DFT results

[RPBE] F at the coincidence interface of Cu(111) with Ta-terminated rock-salt TaN(111), one solute atom per 0.72 nm², matched at 13:9 surface cells, rotated by 13.9°, TaN strained by -2.3% and -2.3% (remark: the same calculation in r2SCAN missed its lab check; an idealized interface, with no sites tried inside the TaN; the partner has distorted; the conductor would break within itself first): Rice-Wang embrittlement energy per solute atom, signed negative for embrittlers and positive for cohesion enhancers, solute ending up on the Cu fracture surface = -0.75 eV
[HSE06] Zr_Hf at the (101) twin boundary in monoclinic HfO₂, defect charge 0, 1 atom per 0.82 nm² of GB plane (remark: not checked against measurements): Rice-Wang change in cleavage work per impurity atom (negative when embrittling), impurity at its minimum-energy site on either cleaved surface = -0.07 eV
[PBEsol] Cl-doped Σ9 (221)[11̄0] symmetric tilt grain boundary in bcc W, 1 solute atom per 0.90 nm² (remark: only its sign in r2SCAN was checked against measurements): ΔW_sep per solute atom (Rice-Wang), as-cleaved solute site, negative for embrittlement = -3.36 eV
[PBEsol] Mn at the Σ5 (001) twist boundary in body-centred cubic Mo, 1 solute atom per 0.99 nm² (remark: only its sign in r2SCAN was checked against measurements): Rice-Wang change in cleavage work per impurity atom (negative when embrittling), impurity at its minimum-energy site on either cleaved surface = -0.01 eV
[RPBE] Al substituting for Ni at the coincidence interface of Si-terminated NiSi2(111) with N-terminated TiN(111), one solute atom per 0.88 nm², matched at 7:12 surface cells, rotated by 10.9°, TiN strained by -2.8% and -2.8% (remark: the same calculation in r2SCAN missed its lab check; an idealized interface, with no sites tried inside the TiN; the conductor would break within itself first; the fracture surfaces are metastable): Rice-Wang ΔW_sep per solute, solute retained on the cleaved TiN surface (< 0 embrittling) = -0.69 eV
[RPBE] substitutional Cl on a Si site at the C54 TiSi₂(001)/bcc Ta(110) coincidence interface, 1.18 nm² of interface per impurity atom, 6:15 surface cell coincidence, in-plane misorientation 10.7°, Ta slab strained by 1.6% and 0.2%, a axis shortest and c axis longest (remark: the same calculation in r2SCAN missed its lab check; an idealized interface, with no sites tried inside the Ta; the conductor would break within itself first): Rice-Wang ΔW_sep per solute, solute retained on the cleaved TiSi₂ surface (< 0 embrittling) = -2.54 eV
[PBEsol] Cl substituting for Ni at the coincidence interface of Si-terminated NiSi₂(111) with Ta-terminated WC-type TaN(0001), one solute atom per 0.88 nm², with TaN strained -1% and -1% to fit a 7:12 surface-cell match at 10.9° rotation (remark: the same calculation in r2SCAN missed its lab check; an idealized interface, with no sites tried inside the TaN; the conductor would break within itself first): Rice-Wang ΔW_sep per solute, solute retained on the cleaved NiSi₂ surface (< 0 embrittling) = -2.33 eV
[PBEsol] Al at the coincidence interface of Cu(111) with W(110), one solute atom per 1.11 nm², matched at 10:8 surface cells, rotated by 5.3°, W strained by -0.3% and -2.3% (remark: the same calculation in r2SCAN missed its lab check; an idealized interface, with no sites tried inside the W; the conductor would break within itself first): Rice-Wang embrittlement energy per solute atom, signed negative for embrittlers and positive for cohesion enhancers, solute ending up on the Cu fracture surface = -0.05 eV